a-ZrO2-coated a-Al2O3, Al atom (bonded to 1 H at 1.61 Å and 4 O at 1.79 to 1.96 Å; bonded to the added H; 1.1 Å into the amorphous Al2O3 from the interface) at interstitial H (charge -1; 2.0 Å into the amorphous Al2O3 from the interface) in a stack / HSE06 ΔSCF (remark: atoms' shifts narrowly missed their lab check; one small model of the interface; includes a wider rearrangement of the stack; the frozen core made Al's shifts 12% off in test molecules) / Al 2p CLS vs. mean BE inside defect-free a-Al2O3 -0.72 eV
organosilicate glass (SiCOH) with one methyl group to three Si (modelled as Si30C10O55H30), reaction Si-O + HCl → Si-Cl + H-O of one molecule with one Si-O bond, at one 1.62 Å bond picked as typical, with the attacked Si bonded to 4 O, and the leaving O to 2 Si at an angle of 132° to the bond / rev-vdW-DF2 on r2SCAN+rVV10 geometries (remark: the same calculation in r2SCAN+rVV10 missed its lab check on reaction energies; the glass is a bond-switching model) / net reaction energy E_rxn (reference: molecule in vacuum and empty glass matrix, negative values favorable) 0.61 eV
amorphous Si3N4 surface with 4.3 NH2 nm⁻² and 4.3 NH nm⁻², reaction N-H* + MoCl5 → N-MoCl4* + HCl at a full inhibitor layer of benzenethiol (bound by PhSH + NH2* → C6H5S* + NH3; 3.4 per nm²), less one molecule per cell,, 1.16 nm² periodic slab, gas held at 10 Pa / transition-state theory on rev-vdW-DF2//r2SCAN+rVV10 (remark: not checked against measurements; from a constrained structure, not a true saddle; its edge-sharing tetrahedra may be unusually reactive; one patch of a glass that a learned potential made; the slab has a lower form; with estimated vibrations) / activation energy for reaction out of the adsorbed state from the Arrhenius equation at 400 °C 0.50 eV / log10 of the rate constant from the adsorbed state in s⁻¹ at 400 °C 9.4 / log10 of the reactive sticking coefficient at 400 °C -1.6
hydroxylated α-Al2O3(0001), with 15.3 bridging OH per nm², reaction O-H* + Hf(NEt2)4 → O-Hf(NEt2)3* + HNEt2 (first ligand exchange), 1.37 nm² cell / RPBE//r2SCAN+rVV10 (remark: not checked against measurements; other bonds change too) / reaction energy ΔE, separated reactants → separated products 0.39 eV
Ti on Ta's site in amorphous Ta50Si20N30, mean over sites / RPBE on r2SCAN geometries (remark: not checked against measurements; a learned potential made the glass; sites were chosen for an easy hop of the host's atom) / binding energy with an adjacent tantalum vacancy, positive when binding is favorable 0.00 eV / barrier to jump into a neighbouring Ta vacancy 1.10 eV / difference in vacancy-mediated diffusion activation energy from Ta self-diffusion, taken as barrier difference less vacancy binding energy -0.51 eV
a free-standing (-111) film of 5 cation layers cut from monoclinic (P21/c) Hf0.5Zr0.5O2, Hf and Zr in alternate planes, with 5 H2O taken up on each face per 44 Å² cell / r2SCAN+rVV10 (remark: not checked against measurements) / tensile surface stress along the 6.73 Å in-plane lattice vector (compression negative) 1.25 N/m / surface stress in the in-plane direction orthogonal to the 6.73 Å edge of the surface cell (positive values tensile) 1.06 N/m / magnitude of the surface shear stress along the 6.73 Å cell edge 0.09 N/m
Lu-doped wurtzite AlN with Lu on 41.7% of cation sites, zero pressure, single Al28Lu20N48 SQS realization, uniform (no nucleation or domain walls) switching through the layered hexagonal structure / GGA-PBEsol (remark: the same calculation in r2SCAN+rVV10 missed its lab check; real films switch at far lower fields) / homogeneous-switching coercive field from the path's steepest slope, forward 12.0 MV/cm / intrinsic coercive field from max. dE/dP along the path, backward switching 13.2 MV/cm
gaseous Ru(NH2NH)(dmpd), dmpd: 2,4-dimethylpentadienyl / ωB97X-D3(BJ) / electric dipole moment 2.68 D
W(110), with half a layer of O in threefold hollows (2×1), etch step HCl(g) → Cl (on 3 W) + H (on 1 O) (HCl splitting its H-Cl bond, starting over W and O), 1.13 nm² cell / RPBE//r2SCAN+rVV10 (remark: not checked against measurements) / adsorption energy of the unreacted molecule (negative = exothermic) 0.12 eV / reaction energy relative to the separated reactants -0.32 eV
orthorhombic-phase Hf0.5Zr0.5O2 with TiN(111) top and bottom electrodes, Zr atom (bonded to 4 O at 2.18 to 2.74 Å, 1 N at 2.19 Å and 1 Al at 3.12 Å; bonded to the added Al; 2.5 Å into the orthorhombic Hf0.5Zr0.5O2 from the electrode's outer plane that the polarization points towards) at Al on Ti's site (in the electrode's outer plane that the polarization points towards) in a stack / LAK ΔSCF on r2SCAN geometries (remark: atoms' shifts narrowly missed their lab check; one small model of the interface; includes a wider rearrangement of the stack; atoms move off their sites; the stack's own moments are left out; a final state screened by an electron from the metal, up to 1 eV under the poorly screened one; the oxide's binding energies are probably too high) / Fermi-referenced Zr 3d binding energy of the solid minus the vacuum-referenced value for ZrF4 gas -10.38 eV
the gas-phase reaction Si(CH3)3(NHSi(CH3)3) + Si(OH)2(OSiH3)2 → Si(CH3)3(OSi(OH)(OSiH3)2) + Si(CH3)3(NH2), second reactant: a molecular model of a geminal silanol; surface modeled: silica / PBE0-D3(BJ)//ωB97X-D3(BJ) (remark: not checked against measurements) / enthalpy change of the reaction at 298 K -57.1 kJ/mol
perovskite modification of SrZrO3, film orientation (110), biaxial strain -2%, space group Pnma (No. 62), pseudocubic frame with a ≤ b / LDA (remark: not checked against measurements) / cell length a 4.056 Å / unit-cell edge length b 4.056 Å / c-axis length 3.974 Å / cell volume divided by the number of formula units 65.31 Å^3 / mean metal–anion–metal bridging angle between octahedra 153.1 degrees / largest deviation of α, β or γ from 90° 2.3 degrees